Simulation summary

Calculations on YFeTeO6 (P-31c) with r2SCAN+U yield an energy above the convex hull of 0.0 meV/atom, a crystal density of 5.46 g cm⁻³ and a formation energy with SOC of -2.191 eV/atom.

With DFT-r2SCAN, we obtain for spinel MnSc2S4 an average frequency weighted by the Mn partial VDOS of 162 cm-1, an average frequency weighted by the Sc partial VDOS of 209 cm-1 and an average frequency weighted by the S partial VDOS of 240 cm-1.